Computed values

Eu₂Pd₃Si (R3̄m)
functional: r2SCAN
nearest neighbours (Pd–Si): 2.63 Å
nearest neighbours (Eu–Pd): 3.04 Å

K₃AgCu₂F₉ (P1̄)
functional: r2SCAN+U
nearest neighbours (Cu–F): 1.86 Å
nearest neighbours (Ag–F): 2.10 Å
nearest neighbours (K–F): 2.76 Å

LaCe₃B₂₄ (P4/mmm)
functional: r2SCAN
nearest neighbours (B–B): 1.65 Å
nearest neighbours (Ce–B): 3.03 Å
nearest neighbours (La–B): 3.04 Å

Rb3AcV2O8 (P-3m1)
functional: r2SCAN
nearest neighbours (V–O): 1.65 Å
nearest neighbours (Ac–O): 2.47 Å
nearest neighbours (Rb–O): 2.69 Å

ordered VTe₁.₅Se₀.₅ (Pm)
functional: r2SCAN+rVV10
nearest neighbours (V–Se): 2.46 Å
nearest neighbours (V–Te): 2.67 Å

Co₃SnGe₂ (P6/mmm)
functional: r2SCAN
nearest neighbours (Co–Ge): 2.40 Å
nearest neighbours (Co–Sn): 2.56 Å

MgNi4In8 (I4/mmm)
functional: r2SCAN
nearest neighbours (Ni–In): 2.71 Å
nearest neighbours (Mg–In): 2.93 Å

Sc₆As₂Te₃S (C2/m)
functional: r2SCAN
nearest neighbours (Sc–S): 2.59 Å
nearest neighbours (Sc–As): 2.69 Å
nearest neighbours (Sc–Te): 2.95 Å

Cs₂KCoF₆ (Immm)
functional: r2SCAN+U
nearest neighbours (Co–F): 1.92 Å
nearest neighbours (K–F): 2.57 Å
nearest neighbours (Cs–F): 3.18 Å

K3Ag3P2 (R-3m)
functional: r2SCAN+rVV10
nearest neighbours (Ag–P): 2.45 Å
nearest neighbours (K–P): 3.19 Å
nearest neighbours (K–K): 3.71 Å

EuHgGeSe4 (Ama2)
functional: r2SCAN+rVV10
nearest neighbours (Ge–Se): 2.34 Å
nearest neighbours (Hg–Se): 2.57 Å
nearest neighbours (Eu–Se): 3.10 Å

Rb₇Au₄Br (Cm)
functional: r2SCAN
nearest neighbours (Rb–Au): 3.35 Å
nearest neighbours (Rb–Br): 3.43 Å

Ca₈Rh₃Ag₂ (Cmmm)
functional: r2SCAN
nearest neighbours (Ca–Rh): 2.95 Å
nearest neighbours (Ca–Ag): 3.10 Å

HfIr₄Zn₂Ga (P4/mmm)
functional: r2SCAN
nearest neighbours (Ir–Ga): 2.61 Å
nearest neighbours (Ir–Zn): 2.61 Å
nearest neighbours (Hf–Ir): 2.71 Å

InTe (R3m)
functional: r2SCAN+rVV10
nearest neighbours (In–In): 2.78 Å
nearest neighbours (In–Te): 2.85 Å

SrCdOSe (P63mc)
functional: r2SCAN
nearest neighbours (Cd–O): 2.12 Å
nearest neighbours (Sr–O): 2.48 Å
nearest neighbours (Cd–Se): 2.65 Å

Sc₄PdCu₂Ga (R3̄m)
functional: r2SCAN
nearest neighbours (Sc–Cu): 2.81 Å
nearest neighbours (Sc–Pd): 2.81 Å
nearest neighbours (Sc–Ga): 2.85 Å

CaMn₅Br₁₂ (C2/m)
functional: r2SCAN+U+rVV10
nearest neighbours (Mn–Br): 2.70 Å
nearest neighbours (Ca–Br): 2.85 Å

PbFeP₂O₇ (P2₁/c)
functional: r2SCAN+U
nearest neighbours (P–O): 1.52 Å
nearest neighbours (Fe–O): 2.01 Å
nearest neighbours (Pb–O): 2.45 Å

NbTcS₄ (Pm)
functional: r2SCAN+rVV10
nearest neighbours (Tc–S): 2.39 Å
nearest neighbours (Nb–S): 2.43 Å

Ba₂AuTe₃ (Cmcm)
functional: r2SCAN+rVV10
nearest neighbours (Au–Te): 2.74 Å
nearest neighbours (Ba–Te): 3.42 Å

Ti₂Rh₅ZnB₂ (P4/mbm)
functional: r2SCAN
nearest neighbours (Rh–B): 2.14 Å
nearest neighbours (Rh–Zn): 2.56 Å
nearest neighbours (Ti–B): 2.56 Å

ScMgPtCu (F-43m)
functional: r2SCAN
nearest neighbours (Mg–Pt): 2.77 Å
nearest neighbours (Sc–Cu): 2.77 Å
nearest neighbours (Sc–Pt): 2.77 Å

Ac₂CuRuO₆ (I4/m)
functional: r2SCAN
nearest neighbours (Ru–O): 1.95 Å
nearest neighbours (Cu–O): 2.03 Å
nearest neighbours (Ac–O): 2.59 Å

FeRh₂Pt₅ (Fmmm)
functional: r2SCAN
nearest neighbours (Fe–Rh): 2.72 Å
nearest neighbours (Pt–Pt): 2.73 Å
nearest neighbours (Fe–Pt): 2.74 Å

C3H15Mo3N3S4 (P-1)
functional: r2SCAN+rVV10
nearest neighbours (N–H): 1.02 Å
nearest neighbours (H–C): 1.09 Å
nearest neighbours (N–Mo): 2.29 Å
nearest neighbours (Mo–S): 2.43 Å

KGeAsTe₃ (P2₁/m)
functional: r2SCAN+rVV10
nearest neighbours (Ge–Te): 2.69 Å
nearest neighbours (As–Te): 2.74 Å
nearest neighbours (K–Ge): 3.46 Å

SrNi₂Ir (R3m)
functional: r2SCAN
nearest neighbours (Ni–Ir): 2.41 Å
nearest neighbours (Ni–Ni): 2.42 Å
nearest neighbours (Sr–Ni): 2.82 Å

Y₈Bi₃SbTe₄ (R3̄m)
functional: r2SCAN+rVV10
nearest neighbours (Y–Sb): 3.05 Å
nearest neighbours (Y–Bi): 3.09 Å
nearest neighbours (Y–Te): 3.11 Å

CeYPdSe3 (Cmcm)
functional: r2SCAN
nearest neighbours (Pd–Se): 2.55 Å
nearest neighbours (Y–Se): 2.87 Å
nearest neighbours (Ce–Se): 2.96 Å

Rb2AsCl3F2 (P-1)
functional: r2SCAN+rVV10
nearest neighbours (As–F): 1.79 Å
nearest neighbours (As–Cl): 2.51 Å
nearest neighbours (Rb–F): 2.99 Å

KTl₂VO₄ (Pmn2₁)
functional: r2SCAN+rVV10
nearest neighbours (V–O): 1.70 Å
nearest neighbours (Tl–O): 2.41 Å
nearest neighbours (K–O): 2.61 Å